Simulation summary

At the r2SCAN+D3(BJ) level, AgHSe in Aem2 ((100) plane strained biaxially by +3%) shows a wavenumber of the lowest-lying optical phonon at the Brillouin zone centre (negative if imaginary) of 47.71 cm^-1. At the HSE level, Y2RuNi in P4/mmm shows a wavenumber of the lowest-lying optical phonon at the Brillouin zone centre (negative if imaginary) of 87.41 cm^-1. According to HSE, InCuHfSe3 in Cmcm has a calculated band gap of 0.7 eV. According to HSE, MgO in P6_3mc (constrained to the ZnO lattice) has a calculated Eg^dir of 5.307 eV. When unstrained MgO (Fm-3m) is measured, the band gap is 7.6 eV. According to SevenNet-0 (machine-learned potential), NbVPt3Zn in I4/mmm has a ΔHf of -0.6 eV per atom. At the PET-OMat-S (machine-learned potential) level, Ga2S2Se in Cc ((001) plane strained biaxially by -1%) shows a cell volume per atom of 24 A^3/atom. According to r²SCAN, Si7C in P-4m2 (+1% biaxial strain in the (001) plane) has a unit-cell parameter a of 3.686 angstrom, a c of 10.35 angstrom, a crystal density of 2.463 g cm⁻³, an average distance from each atom to its closest neighbor of 2.228 angstrom, a smallest first-neighbour distance of silicon of 2.089 angstrom and a first-shell Si bond distance (max.) of 2.314 angstrom. According to r²SCAN, TaTi2Al4 in I4/mmm has a cell volume per atom of 16 A^3/atom. According to HSE, TaAs2 in P6422 has a wavenumber of the lowest-lying optical phonon at the Brillouin zone centre (negative if imaginary) of 60.26 cm^-1. At the MS-PBEl level, ZnTiF6 in Fm-3m ((001) plane strained biaxially by +1.5%) shows a cell volume per atom of 16 A^3/atom. At the WC level, Ca5B3O9F in Cm (at 2 GPa) shows a calculated band gap of 4.3 eV. At the AM05+SOC level, CrRh4 in I4/m ([100] axis strained by +1%, remaining dimensions unchanged) shows a net magnetic moment μ of 0.3 μB/atom. According to EAM (force field), CuAl4 in R-3m has a bulk elastic modulus of 86 GPa. According to optB88-vdW, SrPbHgO2ICl in Cm has an electron effective mass of 1.11 m0. According to vdW-DF3-opt1, CdPbSeTe in P3m1 (under an applied pressure of 1.5 GPa) has a cell volume per atom of 32 A^3/atom. According to SevenNet-l3i5 (machine-learned potential), Ca3Te2Se in Immm has a cell volume per atom of 31 A^3/atom. According to PET-OMAD-S (machine-learned potential), Al6As5Sb in P-4m2 has a cell volume per atom of 24 A^3/atom. According to PET-MAD-S 1.6 (machine-learned potential), Zr2SnN in R-3m (remark: without LO-TO splitting) has a highest-frequency Γ mode without LO–TO splitting of 456 cm^-1. At the vdW-DF level, LiRu in P-6m2 shows an average DOS within approximately ±0.2 eV of the Fermi level of 0.972 states/eV per atom, a mean Fermi speed of 4.706 10⁵ m/s, an orientationally averaged unscreened plasma frequency of 7.530 eV, a free-carrier plasma energy in the ab plane of 9.210 eV, a Drude plasma energy ħω_p along the c axis of 0.681 eV and a ρ0λ averaged over transport directions of 5.542 10⁻¹⁶ Ω m². At the BEEF-vdW level, Mg3IrAu2 in P4/mmm shows a ΔHf of -0.5 eV per atom. According to GGA-PBEsol, Sc3SiC in Pm-3m has a wavenumber of the lowest-lying optical phonon at the Brillouin zone centre (negative if imaginary) of 185.0 cm^-1. According to GGA-PBEsol, GaAl2P2Sb in Imm2 has a wavenumber of the lowest-lying optical phonon at the Brillouin zone centre (negative if imaginary) of 67.54 cm^-1. According to GGA-PBEsol, ZnVO3 in Cmcm (remark: doubtful) has a direction-averaged hole mass mh (harmonic mean) of 8.424 m0. At the GW (G0W0@r2SCAN) level, LiLaTe2 in P-3m1 shows a calculated Eg^dir of 2.377 eV. At the HSE level, Zn2SnSiN4 in I-4 shows a calculated band gap of 2.8 eV. At the r²SCAN level, Ta2Ti in I4/mmm (remark: without LO-TO splitting) shows a highest-frequency Γ mode without LO–TO splitting of 209 cm^-1. At the GGA-PBEsol level, KTlTeSe4 in Cm ((001) plane strained biaxially by +1.6%) (remark: doubtful) shows a mean electronic dielectric constant ε∞ of 14.36 and a directionally averaged long-wavelength refractive index of 3.789. At the LAK level, Zr8Fe3Ni in P422 shows an average DOS within approximately ±0.4 eV of the Fermi level of 0.898 states/eV per atom. At the HISS level, Ni3In2Sb in P6/mmm shows an average DOS within approximately ±0.2 eV of the Fermi level of 0.393 states/eV per atom. At the SevenNet-l3i5 (machine-learned potential) level, WNb5C6 in P-6m2 shows a bulk elastic modulus of 273 GPa. According to GGA-PBEsol, MgScInAl in Pmmm has a ρ(300 K) of 8 uOhm cm. According to vdW-DF3-opt2, Si3Ge2Sn in I-4m2 has an elastic Debye temperature θD of 386.8 K.